DFT results

[DFT (PBEsol)] orthorhombic PbTe (lead telluride) [Cmcm], substitutional Cl on the Te site, 1/16 substitution: unit-cell parameter a = 4.441 Å, cell parameter along the b axis = 7.709 Å, c-axis length = 7.836 Å, average bond length at the dopant site (6 nearest neighbors) = 3.228 Å, lattice volume change on a per-atom basis = -0.558 %